Calculated properties

Formula & Symmetry & System & Functional & Remark & Result \\
\hline
Li3FeN2 (lithium nitridoferrate(III)) & Ibam & - & GGA-PBE & - & longest distance from N to its first shell of neighbours 2.158 Å \\
ordered Si2.5Ge0.5N4 & Pm & -1.2% uniaxial strain along [010] & GGA-PBEsol & - & longest distance from N to its first shell of neighbours 1.832 Å; mean transverse strain 0.230 % \\
ordered Hf1.5Zr0.5N & Amm2 & -0.75% biaxial strain in the (100) plane & GGA-PBE & - & longest distance from N to its first shell of neighbours 2.280 Å; strain normal to the (100) plane 0.402 % \\
ordered Ga0.5Al0.5N & Cm & +2% biaxial strain in the (100) plane & GGA-PBEsol & - & longest distance from N to its first shell of neighbours 1.975 Å; strain normal to the (100) plane -1.461 % \\
MoN2Ti3 & Imm2 & +1.5% uniaxial strain along [010] & r²SCAN & - & longest distance from N to its first shell of neighbours 2.122 Å \\
MoN3W2 & Amm2 & +3% biaxial strain in the (010) plane & GGA-PBE & - & longest distance from N to its first shell of neighbours 2.323 Å; strain normal to the (010) plane -1.845 % \\
BN2Sc & C2/m & +1.2% biaxial strain in the (001) plane & GGA-PBE & - & longest distance from N to its first shell of neighbours 1.579 Å; strain normal to the (001) plane -1.217 % \\
AlB5N6 & Cm & -1.2% biaxial strain in the (100) plane & DFT-LDA & - & longest distance from N to its first shell of neighbours 1.809 Å; strain normal to the (100) plane 0.477 % \\
ordered Sn0.5Ge1.5SiN4 & Pm & +1.5% uniaxial strain along [100], other dimensions held & GGA-PBE & doubtful: the result may have an error that comes from the set-up or the analysis & longest distance from N to its first shell of neighbours 2.020 Å \\
AlB3N3P & Imm2 & - & rev-vdW-DF2 & - & longest distance from N to its first shell of neighbours 1.453 Å \\
InN6Sc4Y & Cm & -3% uniaxial strain along [010] & r²SCAN & - & longest distance from N to its first shell of neighbours 2.472 Å; mean transverse strain 0.796 % \\
AlGa2N4Y & Pm & -0.8% uniaxial strain along [100] & GGA-PBEsol & - & longest distance from N to its first shell of neighbours 2.284 Å; mean transverse strain 0.241 % \\
YSc3AlN5 & Cm & +0.5% biaxial strain in the (010) plane & GGA-PBEsol & doubtful & longest distance from N to its first shell of neighbours 2.429 Å \\
Al5NP4 & Imm2 & -0.8% uniaxial strain along [010] & GGA-PBE & - & longest distance from N to its first shell of neighbours 2.117 Å; mean transverse strain 0.227 % \\
ordered W0.5Mo0.5N & Pmm2 & +2% biaxial strain in the (001) plane & GGA-PBE & - & longest distance from N to its first shell of neighbours 2.245 Å; strain normal to the (001) plane -1.243 % \\
Mo2N4WZr & P2/m & -2% biaxial strain in the (010) plane & GGA-PBEsol & - & longest distance from N to its first shell of neighbours 2.229 Å; strain normal to the (010) plane 1.829 % \\
CN5Ta6 & P2/m & at 1.5 GPa & GGA-PBEsol & - & longest distance from N to its first shell of neighbours 2.224 Å; change in volume -0.424 % \\
Hf2N4NbTi & Cmmm & +1% biaxial strain in the (001) plane & GGA-PBEsol & - & longest distance from N to its first shell of neighbours 2.268 Å; strain normal to the (001) plane -0.667 % \\
HfN2V & Pmmm & -2.25% biaxial strain in the (001) plane & GGA-PBE & - & longest distance from N to its first shell of neighbours 2.207 Å; strain normal to the (001) plane 0.801 % \\
GaIn5N6 & Cm & +0.8% uniaxial strain along [001] & DFT-LDA & - & longest distance from N to its first shell of neighbours 2.167 Å; mean transverse strain -0.264 % \\
N3NbTa5 & Cm & +1% biaxial strain in the (001) plane & r²SCAN & - & longest distance from N to its first shell of neighbours 2.187 Å; strain normal to the (001) plane -0.776 % \\
CN2Nb2Ta & Imm2 & -2% biaxial strain in the (010) plane & GGA-PBE & - & longest distance from N to its first shell of neighbours 2.261 Å; strain normal to the (010) plane 0.911 % \\
AlN6Sc5 & C2/m & +1% biaxial strain in the (001) plane & GGA-PBE & - & longest distance from N to its first shell of neighbours 2.337 Å; strain normal to the (001) plane -0.421 % \\
HfMoN2 & Imm2 & -0.5% uniaxial strain along [100] & GGA-PBE & - & longest distance from N to its first shell of neighbours 2.287 Å; mean transverse strain 0.113 % \\